First-principles data

Fd-3m La2Hf2O7(110) on Fm-3m NiSi2(110)
functional: r2SCAN+rVV10
remark: this method missed its lab check
film's out-of-plane static permittivity: 25.0

P3221 SiO2(10-10) on Fm-3m Ir(111)
functional: r2SCAN+rVV10
remark: this method missed its lab check
film's out-of-plane static permittivity: 4.60

trigonal Si3N4(10-10)/Nb(110) interface
functional: r2SCAN+rVV10
remark: this method missed its lab check
film's out-of-plane static permittivity: 7.84

Pm-3m BaZrO3(100) on Fm-3m NbN(100)
functional: r2SCAN+rVV10
remark: it rests on a soft mode; this method missed its lab check
film's out-of-plane static permittivity: 48.9

Y2SiO5(11-1)/Ru(10-11) interface
functional: r2SCAN+rVV10
remark: this method missed its lab check
film's out-of-plane static permittivity: 11.5

monoclinic HfZrO4(001)/WSi2(001) interface
functional: r2SCAN+rVV10
remark: this method missed its lab check
film's out-of-plane static permittivity: 19.9

MgO(100)/Pd(100) interface
functional: r2SCAN+rVV10
remark: this method missed its lab check
film's out-of-plane static permittivity: 9.80

ferroelectric orthorhombic ZrO2(100)/Ta(100) interface
functional: r2SCAN+rVV10
remark: this method missed its lab check
film's out-of-plane static permittivity: 21.1

ScAl3N4(010)/Al(111) interface
functional: r2SCAN+rVV10
remark: this method missed its lab check
film's out-of-plane static permittivity: 9.18

trigonal La2O3(0001)/Ni(111) interface
functional: r2SCAN+rVV10
remark: this method missed its lab check
film's out-of-plane static permittivity: 25.2

TeO2(110)/NiSi2(111) interface
functional: r2SCAN+rVV10
remark: this method missed its lab check
film's out-of-plane static permittivity: 21.2

YAlO3(001)/IrO2(100) interface
functional: r2SCAN+rVV10
remark: this method missed its lab check
film's out-of-plane static permittivity: 17.2

BaF2(111)/Nb(110) interface
functional: r2SCAN+rVV10
remark: this method missed its lab check
film's out-of-plane static permittivity: 7.40

HfSiO4(110)/RuAl(100) interface
functional: r2SCAN+rVV10
remark: this method missed its lab check
film's out-of-plane static permittivity: 11.4

AlN(11-20)/Ta(100) interface
functional: r2SCAN+rVV10
remark: this method missed its lab check
film's out-of-plane static permittivity: 7.86

P-3m1 Mg(OH)2(0001) on Fm-3m TaC(100)
functional: r2SCAN+rVV10
remark: this method missed its lab check
film's out-of-plane static permittivity: 4.05

MgAl2O4(110)/Ta(110) interface
functional: r2SCAN+rVV10
remark: this method missed its lab check
film's out-of-plane static permittivity: 7.93

LaOCl(001)/MoN(10-10) interface
functional: r2SCAN+rVV10
remark: this method missed its lab check
film's out-of-plane static permittivity: 10.5

hexagonal Si3N4(0001)/NiSi2(111) interface
functional: r2SCAN+rVV10
remark: this method missed its lab check
film's out-of-plane static permittivity: 7.78

Pnma YScO3(110) on P63mc MoN(11-20)
functional: r2SCAN+rVV10
remark: this method missed its lab check
film's out-of-plane static permittivity: 24.1

trigonal GeO2(10-10)/Ru(10-11) interface
functional: r2SCAN+rVV10
remark: this method missed its lab check
film's out-of-plane static permittivity: 6.44

SiO2/Ge(100) interface, slab 2 of 3
functional: r2SCAN+rVV10
remark: not checked against measurements
film's out-of-plane static permittivity: 3.78

P42/mnm MgF2(100) on P-6m2 WC(10-10)
functional: r2SCAN+rVV10
remark: this method missed its lab check
film's out-of-plane static permittivity: 5.37

SiO2(100) (I-42d)/TiAl(101) interface
functional: r2SCAN+rVV10
remark: this method missed its lab check
film's out-of-plane static permittivity: 3.80

SiO2(110) (I-42d)/Ru(10-11) interface
functional: r2SCAN+rVV10
remark: this method missed its lab check
film's out-of-plane static permittivity: 3.78

BaF2(111)/Cu(111) interface
functional: r2SCAN+rVV10
remark: this method missed its lab check
film's out-of-plane static permittivity: 7.40

P21/c La2Si2O7(001) on P-6m2 WN(10-10)
functional: r2SCAN+rVV10
remark: this method missed its lab check
film's out-of-plane static permittivity: 10.7

Mg(OH)2(0001)/Ni(111) interface
functional: r2SCAN+rVV10
remark: this method missed its lab check
film's out-of-plane static permittivity: 4.05

Ca(OH)2(0001)/IrO2(100) interface
functional: r2SCAN+rVV10
remark: this method missed its lab check
film's out-of-plane static permittivity: 4.34

R-3c AlF3(10-14) on Fm-3m Pt(110)
functional: r2SCAN+rVV10
remark: this method missed its lab check
film's out-of-plane static permittivity: 4.99

La2Hf2O7(110)/Ag(111) interface
functional: r2SCAN+rVV10
remark: this method missed its lab check
film's out-of-plane static permittivity: 25.1

C2/m Al2O3(100) on Fm-3m Cu(100)
functional: r2SCAN+rVV10
remark: this method missed its lab check
film's out-of-plane static permittivity: 8.12